Simulation summary

* CO5Ti4 in P-1, Hf incorporated on the Ti sublattice (next to 1 C and 5 O), 1/12 substitution: hybrid DFT (HSE06) (remark: doubtful: it includes the strain energy of another functional's geometry) substitution energy -0.2 eV